Simulation summary

At the PBEsol level, tetragonal Ti-Mo-Ru-Co compound Ti<sub>3</sub>MoRu<sub>3</sub>Co [P4mm, no. 99] shows a total magnetic moment per atom of 0.2 μ_B/atom.
According to r2SCAN0, Sr2CrTaO6 [Fm-3m] (spins alternating (111) planes) has a total magnetic moment per atom of 0.0 μ_B/atom.
At the SOGGA level, cubic K<sub>2</sub>NaUBr<sub>6</sub> (potassium sodium uranium bromide) [Fm-3m, no. 225] shows a total magnetic moment per atom of 0.3 μ_B/atom.
At the WC level, MnCr6Ga6 [Immm] shows a total magnetic moment per atom of 0.3 μ_B/atom.